- α-quartz SiO2 (P3221), C on Si's site next to a vacancy of O, net spin 0 μB at charge -2 and 1 μB at charge -3, in a metastable form at charge -2: HSE06 (remark: it has rearranged away from the named sites; an unsure charge correction; such energies were too low in their lab check) optical ionization energy (vertical) for electron detrapping from charge -3 2.88 eV, vertical luminescence energy for valence-band hole capture, initial defect charge -3 4.94 eV
- baddeleyite-type HfO2, Lu–F complex (Lu_Hf–F_O), 3-fold Hf-coordinated O site, mean distance 2.08 Å, total magnetic moment 0 μB for q = 0 and 1 μB for q = -1: DD-r2SCAN (remark: depends on the cell's size; such values missed their lab check) optical ionization energy (vertical) for electron detrapping from charge -1 1.54 eV
- rutile TiO2 (P42/mnm), Ti-site vacancy, total spin moment of 1 μB in the -3 charge state and 0 μB in the -4 charge state: r2SCAN (remark: one charge is never the lowest (negative U); one charge would lose its carrier to a band; depends on the cell's size; the host also self-traps holes; such energies were too low in their lab check) vertical photoionization energy for hole emission from charge state -3 0.85 eV
- bixbyite In2O3, vacancy–Hf complex (V_O–Hf_In), 6-fold O-coordinated In site, mean distance 2.19 Å, total magnetic moment 0 μB for q = +3 and 1 μB for q = +2: HISS (remark: the pair isn't bound at some charges; such values missed their lab check) optical ionization energy (vertical) for electron detrapping from charge +2 1.52 eV
- monoclinic ZrO2 (P21/c), Ni on Zr's site, net spin 2 μB at charge -2 and 1 μB at charge -3: r2SCAN (remark: one charge would lose its carrier to a band; such energies were too low in their lab check) optical ionization energy (vertical) for electron detrapping from charge -3 1.41 eV
- hexagonal La2O3, substitutional Ti impurity at the La site, N↑ − N↓ equivalent to 1 μB at q = 0 and 0 μB at q = -1, higher-lying local minimum at q = -1: HISS (remark: a lower electronic state was found; such values missed their lab check) optical ionization energy (vertical) for electron detrapping from charge -1 1.36 eV
- HfZrO4 (Pc), vacancy of O next to a vacancy of O, on the O site with 2 Hf + 1 Zr neighbours at a mean 2.11 Å and the O site with 2 Hf + 2 Zr neighbours at a mean 2.19 Å, net spin 0 μB at charge -2 and 1 μB at charge -3: r2SCAN (remark: one charge is never the lowest (negative U); one charge would lose its carrier to a band; such energies were too low in their lab check) optical ionization energy (vertical) for electron detrapping from charge -3 0.76 eV